{"compound": "polar Pca2₁ orthorhombic Hf₀.₅Zr₀.₅O₂", "system": "(011) growth plane, -3% biaxial strain, disorder represented by a single quasi-random Hf₁₆Zr₁₆O₆₄ supercell", "method": "r2SCAN+rVV10", "remark": "not checked against measurements", "a lattice parameter [Å]": 5.093, "unit-cell dimension along the b axis [Å]": 5.054, "c-axis lattice constant [Å]": 5.054}
{"compound": "rutile-type TiO₂ with 2 substitutional Er on the Ti sublattice and 1 vacancy on the O sublattice per 12-formula-unit cell", "system": "space group P1, lowest-energy configuration sampled, fully relaxed at zero pressure, a ≤ b in the parent rutile frame", "method": "LDA", "remark": "not checked against measurements; the rutile cell can't hold a distortion that may lower it", "unit cell parameter a [Å]": 4.603, "length of lattice vector b [Å]": 4.619, "c lattice parameter [Å]": 3.046, "formula unit volume V_fu [Å3]": 32.31, "maximum deviation of the cell angles from 90° [deg]": 3.7}
{"compound": "wurtzite GaN co-doped with Mg (8.33% of cation sites) and Ge (8.33% of cation sites)", "system": "zero pressure, one Ga₄₀Mg₄Ge₄N₄₈ SQS", "method": "r2SCAN", "remark": "not checked against measurements", "a lattice parameter [Å]": 3.193, "c-axis lattice constant [Å]": 5.194}
{"compound": "Hf₀.₅Zr₀.₅O₂ (Pca2₁) doped with Ce at 6.25% of the cation sublattice", "system": "(001) growth plane, +3% biaxial strain, disorder represented by a single quasi-random Hf₁₅Zr₁₅Ce₂O₆₄ supercell", "method": "PBEsol", "remark": "not checked against measurements", "a lattice parameter [Å]": 5.418, "unit-cell dimension along the b axis [Å]": 5.213, "c-axis lattice constant [Å]": 4.998}
{"compound": "AlN:Zn,Ti (16.7 and 16.7 cat%, respectively), layered hexagonal structure with the layers fixed flat", "system": "zero pressure, one Al₃₂Zn₈Ti₈N₄₈ SQS", "method": "r2SCAN", "remark": "not checked against measurements", "a lattice parameter [Å]": 3.346, "c-axis lattice constant [Å]": 4.248}
{"compound": "wurtzite AlN co-doped with Mg (25% of cation sites) and Ti (25% of cation sites)", "system": "zero pressure, one Al₂₄Mg₁₂Ti₁₂N₄₈ SQS", "method": "HSE06", "remark": "not checked against measurements", "a lattice parameter [Å]": 3.229, "c-axis lattice constant [Å]": 5.013}
{"compound": "polar orthorhombic (Pca21) ZrO2 with Yb on 18.8% of the cation sites and compensating vacancies on 4.69% of the O sites", "system": "stress-free, one quasi-random Zr26Yb6O61 cell", "method": "r2SCAN", "remark": "not checked against measurements; the polar phase is strongly distorted", "a lattice parameter [Å]": 5.248, "unit-cell dimension along the b axis [Å]": 5.134, "c-axis lattice constant [Å]": 5.151}
{"compound": "vacancy-compensated Tm-doped Pca2₁ HfO₂, Tm on 12.5% of cation sites and vacancies on 3.12% of O sites", "system": "zero pressure, one Hf₂₈Tm₄O₆₂ SQS", "method": "HSE06", "remark": "not checked against measurements", "a lattice parameter [Å]": 5.253, "unit-cell dimension along the b axis [Å]": 5.068, "c-axis lattice constant [Å]": 5.118}